First-principles data

1. Pca2₁ Hf0.5Zr0.5O2 with 3.12% Sr on cation sites, compensated by vacancies on 1.56% of O sites, film orientation (111), +3% biaxial strain, Zr16Hf15SrO63 simulation cell, one quasi-random structure: r²SCAN+rVV10 Born effective charge Z* of Sr (average) 2.61 e, Born effective charge Z* of Hf (average) 5.22 e, Born effective charge Z* of Zr (average) 5.29 e, Born effective charge Z* of O (average) -2.63 e